Calculated properties

Within PBEsol, SrCa<sub>5</sub>Ge<sub>2</sub>O<sub>2</sub> in I4/mmm, tetragonal (remark: doubtful: the cell and its end members may not have kept one structure) is found to have a mixing enthalpy with respect to Pm-3m Ca<sub>3</sub>GeO and Pm-3m Sr<sub>3</sub>GeO of 13.37 meV/atom.

Within MACE-MPA-0 (machine-learned potential), Sr<sub>2</sub>CaGeO in P4/mmm, tetragonal (remark: doubtful: the cell and its end members may not have kept one structure) is found to have a mixing enthalpy with respect to Pm-3m Ca<sub>3</sub>GeO and Pm-3m Sr<sub>3</sub>GeO of 10.28 meV/atom.